YPTe (space group P21/m) was studied in AM05, where its DOS within ~0.4 eV of EF equals 0.282 states/eV per atom.
Within HSE06+D3, a 2D form of monoclinic Hf2Pt2S3Se5 (space group Cm) (2L) is found to have a computed minimum direct energy gap of 1.352 eV.
The (11-20) facet of rhombohedral AgCu3 (space group R-3m) (6.6 Å thick film) was studied in DFT-PBEsol, where its surface energy equals 1.43 J m⁻².
Na substituting for Sr in Ba4SrCa3 (space group P4/mmm) (1 in 4) was studied in r2SCAN+SOC, where its ΔE_sub equals -0.01 eV.